{"formula": "polar orthorhombic (Pca21) Hf0.5Zr0.5O2 with Al on 6.25% of the cation sites and compensating vacancies on 1.56% of the O sites", "case": "(001) film at +1% biaxial strain, one quasi-random Hf15Zr15Al2O63 cell, uniform polarization reversal with oxygen crossing the cation planes, through Pbcm", "xc": "r²SCAN+rVV10", "remark": "this method missed its lab check; real films switch at far lower fields", "Ec (intrinsic, max. path slope, forward) [MV/cm]": 18.2, "backward intrinsic coercive field (maximum-slope estimate from the switching path) [MV/cm]": 15.2}
{"formula": "polar orthorhombic ZrO2 (No. 29) with 3.12% of the anions replaced by N and 1.56% of the O sites vacant to balance charge", "case": "(001) film, biaxial strain of 0%, Zr32O61N2 cell, uniform switching in which the structure passes through the tetragonal phase", "xc": "LDA", "remark": "the same calculation in r2SCAN+rVV10 missed its lab check; real films switch at far lower fields", "Ec (intrinsic, max. path slope, forward) [MV/cm]": 9.1, "backward intrinsic coercive field (maximum-slope estimate from the switching path) [MV/cm]": 6.3}
{"formula": "polar orthorhombic (Pca21) ZrO2 with Nd on 6.25% of the cation sites and compensating vacancies on 1.56% of the O sites", "case": "(001) film at -2% biaxial strain, one quasi-random Zr30Nd2O63 cell, uniform polarization reversal with the polar and spacer layers swapping roles", "xc": "PBEsol", "remark": "the same calculation in r2SCAN+rVV10 missed its lab check; real films switch at far lower fields", "Ec (intrinsic, max. path slope, forward) [MV/cm]": 8.0, "backward intrinsic coercive field (maximum-slope estimate from the switching path) [MV/cm]": 4.3}
{"formula": "Ce-doped polar orthorhombic HfO2 (Pca2₁) with Ce on 12.5% of cation sites", "case": "(001) film with εxx = εyy = -2% in the film plane, one Hf28Ce4O64 SQS supercell, homogeneous reversal via space group Pbcm, O atoms traversing the cation planes", "xc": "r²SCAN", "remark": "the same calculation in r2SCAN+rVV10 missed its lab check; real films switch at far lower fields", "Ec (intrinsic, max. path slope, forward) [MV/cm]": 18.1, "backward intrinsic coercive field (maximum-slope estimate from the switching path) [MV/cm]": 17.9}
{"formula": "Sr- and Ta-codoped o-ZrO2 (Pca2₁), Sr at 6.25% and Ta at 12.5% of the cation sublattice", "case": "zero pressure, single Zr26Ta4Sr2O64 SQS realization, uniform (no nucleation or domain walls) switching via Pbcm with through-plane O displacement past the cations", "xc": "PBEsol", "remark": "the same calculation in r2SCAN+rVV10 missed its lab check; real films switch at far lower fields", "Ec (intrinsic, max. path slope, forward) [MV/cm]": 13.5, "backward intrinsic coercive field (maximum-slope estimate from the switching path) [MV/cm]": 14.5}
{"formula": "Sc-substituted polar orthorhombic ZrO2 with Sc on 12.5% of cation sites and 3.12% of the O sites vacant to compensate it", "case": "Zr28Sc4O62 SQS (one configuration), (001) film strained biaxially by 0%, collective polarization reversal, o-t-o path", "xc": "r²SCAN", "remark": "the same calculation in r2SCAN+rVV10 missed its lab check; real films switch at far lower fields", "Ec (intrinsic, max. path slope, forward) [MV/cm]": 4.2, "backward intrinsic coercive field (maximum-slope estimate from the switching path) [MV/cm]": 3.3}
{"formula": "Si- and Sn-codoped o-ZrO2 (Pca2₁), Si at 3.12% and Sn at 3.12% of the cation sublattice", "case": "zero pressure, single Zr30SiSnO64 SQS realization, uniform (no nucleation or domain walls) switching via Pbcm with through-plane O displacement past the cations", "xc": "r²SCAN", "remark": "the same calculation in r2SCAN+rVV10 missed its lab check; real films switch at far lower fields", "Ec (intrinsic, max. path slope, forward) [MV/cm]": 16.6, "backward intrinsic coercive field (maximum-slope estimate from the switching path) [MV/cm]": 17.4}
{"formula": "wurtzite AlN with 25% Dy on the cation sublattice", "case": "0 GPa, one Al36Dy12N48 quasirandom supercell, spatially uniform +P to −P switching through P6_3/mmc", "xc": "r²SCAN+rVV10", "remark": "this method missed its lab check; real films switch at far lower fields", "Ec (intrinsic, max. path slope, forward) [MV/cm]": 28.4, "backward intrinsic coercive field (maximum-slope estimate from the switching path) [MV/cm]": 26.0}
{"formula": "Mg and Hf co-doped wurtzite Al0.67Sc0.33N (4.17% and 4.17% of cation sites, respectively)", "case": "0 GPa, one Al28Sc16Hf2Mg2N48 quasirandom supercell, spatially uniform +P to −P switching through P6_3/mmc", "xc": "r²SCAN", "remark": "the same calculation in r2SCAN+rVV10 missed its lab check; probably an upper bound; real films switch at far lower fields", "Ec (intrinsic, max. path slope, forward) [MV/cm]": 10.1, "backward intrinsic coercive field (maximum-slope estimate from the switching path) [MV/cm]": 9.0}
{"formula": "La-substituted polar orthorhombic HfO2 with La on 6.25% of cation sites and 1.56% of the O sites vacant to compensate it", "case": "Hf30La2O63 SQS (one configuration), (111) film strained biaxially by +1%, collective polarization reversal, o-t-o path", "xc": "r²SCAN", "remark": "the same calculation in r2SCAN+rVV10 missed its lab check; real films switch at far lower fields", "Ec (intrinsic, max. path slope, forward) [MV/cm]": 11.4, "backward intrinsic coercive field (maximum-slope estimate from the switching path) [MV/cm]": 9.5}
{"formula": "Ba-substituted polar orthorhombic Hf0.5Zr0.5O2 with Ba on 3.12% of cation sites and 1.56% of the O sites vacant to compensate it", "case": "biaxially strained (-1%) (111) film, single Zr16Hf15BaO63 SQS, coherent polarization reversal by exchange of the polar and nonpolar spacer layers", "xc": "r²SCAN+rVV10", "remark": "this method missed its lab check; real films switch at far lower fields", "Ec (intrinsic, max. path slope, forward) [MV/cm]": 11.6, "backward intrinsic coercive field (maximum-slope estimate from the switching path) [MV/cm]": 8.2}
{"formula": "Sr and Zr co-doped wurtzite GaN (25% and 25% of cation sites, respectively)", "case": "0 GPa, one Ga24Sr12Zr12N48 quasirandom supercell, spatially uniform +P to −P switching through P6_3/mmc", "xc": "r²SCAN+rVV10", "remark": "this method missed its lab check; real films switch at far lower fields", "Ec (intrinsic, max. path slope, forward) [MV/cm]": 30.6, "backward intrinsic coercive field (maximum-slope estimate from the switching path) [MV/cm]": 21.8}
{"formula": "Mg and Zr co-doped wurtzite AlN (16.7% and 16.7% of cation sites, respectively)", "case": "(0001) thin film, in-plane biaxial strain +2%, one Al32Mg8Zr8N48 quasirandom supercell, homogeneous ferroelectric switching along the path through the planar h-BN-like configuration", "xc": "r²SCAN+rVV10", "remark": "this method missed its lab check; real films switch at far lower fields", "Ec (intrinsic, max. path slope, forward) [MV/cm]": 16.0, "backward intrinsic coercive field (maximum-slope estimate from the switching path) [MV/cm]": 15.2}
{"formula": "Ti-doped polar orthorhombic HfO2 (Pca2₁) with Ti on 6.25% of cation sites", "case": "(001) film with εxx = εyy = +1% in the film plane, one Hf30Ti2O64 SQS supercell, homogeneous reversal via space group Pbcm, O atoms traversing the cation planes", "xc": "LDA", "remark": "the same calculation in r2SCAN+rVV10 missed its lab check; real films switch at far lower fields", "Ec (intrinsic, max. path slope, forward) [MV/cm]": 17.3, "backward intrinsic coercive field (maximum-slope estimate from the switching path) [MV/cm]": 17.0}
{"formula": "Y- and W-codoped o-Hf0.5Zr0.5O2 (Pca2₁), Y at 12.5% and W at 6.25% of the cation sublattice", "case": "fully relaxed, one Hf13Zr13Y4W2O64 SQS, uniform switching through the tetragonal P4_2/nmc structure", "xc": "PBEsol", "remark": "the same calculation in r2SCAN+rVV10 missed its lab check; real films switch at far lower fields", "Ec (intrinsic, max. path slope, forward) [MV/cm]": 11.7, "backward intrinsic coercive field (maximum-slope estimate from the switching path) [MV/cm]": 8.6}
{"formula": "Si-doped polar orthorhombic Hf0.75Zr0.25O2 (Pca2₁) with Si on 6.25% of cation sites", "case": "zero stress, single Hf23Zr7Si2O64 SQS cell, homogeneous polarization switching with polar and spacer layers interchanged", "xc": "LDA", "remark": "the same calculation in r2SCAN+rVV10 missed its lab check; real films switch at far lower fields", "Ec (intrinsic, max. path slope, forward) [MV/cm]": 13.7, "backward intrinsic coercive field (maximum-slope estimate from the switching path) [MV/cm]": 12.7}